Simulation summary

[r2SCAN] YPtSn (#62): magnetization M = 0.00 μ_B/atom
[r2SCAN+rVV10] Ca₃Cu₃AsP₂ (#194): magnetization M = 0.00 μ_B/atom
[r2SCAN] RbCuF₃ (#140): highest magnetic moment on any atom = 0.72 Bohr magnetons, saturation magnetisation μ_0M_s = 0.00 T, energetic preference for ferromagnetism over the lowest-lying alternative ordering = -59 meV per magnetic atom
[r2SCAN+rVV10] CaInBr₃ (#63): atomic volume = 31.7 Å³/atom
[a learned potential, which relaxed it where DFT didn't] LuCr4P2 (P42/mnm): MLIP-optimized volume = 13.61 Å³/atom, formation energy after relaxation with a machine-learned potential only = -0.568 eV atom⁻¹, MLIP hull distance at the MLIP-optimized geometry = 131 meV/atom
[r2SCAN] B2 YCu: magnetization M = 0.00 μ_B/atom
[r2SCAN] UMoB₄ (#55): density = 9.87 g/cm^3, DOS at the Fermi level = 0.47 per eV per atom
[PBE] LiGd₂Cu (#225): magnetization M = 0.00 μ_B/atom
[r2SCAN+U] Cs₂V₂HF₅ (#38): heat of formation = -2.56 eV atom⁻¹
[r2SCAN+rVV10] U3Sb2As3 (P21/m): density = 9.92 g/cm^3, energy above the lowest-energy combination of other phases = 8 meV/atom, cohesive energy of the solid = 4.95 eV atom⁻¹, DOS at the Fermi level = 0.44 per eV per atom
[r2SCAN+rVV10] Rb₂YBrF₄ (#123): heat of formation = -3.51 eV atom⁻¹
[r2SCAN] Ba₃Si₄B₄O₁₇ (#15): heat of formation = -3.01 eV atom⁻¹